Computed values

Crystal  Case  Theory  Remark  Result
amorphous InGaZnO4 of low density (5.24 g/cm³)  O atom (bonded to 2 In and 1 Ga; 3.05 Å from the defect) at an O vacancy holding one H (charge +1; as H on metal; the missing O was bonded to 1 In, 1 Ga and 1 Zn; nearest metals In at 2.1 Å, Zn at 2.4 Å, Ga at 3.3 Å, In at 3.5 Å and Zn at 3.7 Å)  HSE06 on r2SCAN geometries  such values missed their lab check; a learned potential made the glass; includes a lasting rearrangement of the glass  quadrupole coupling C_Q of ¹⁷O 5.57 MHz
polar orthorhombic (Pca21) Hf$_{0.5}$Zr$_{0.5}$O$_{2}$ with Ga on 3.12% of the cation sites and Ta on 3.12% of the cation sites  σ = 0, single SQS configuration, Hf$_{15}$Zr$_{15}$GaTaO$_{64}$  r2SCAN  not checked against measurements  Hill bulk modulus 201 GPa; Hill shear modulus 107 GPa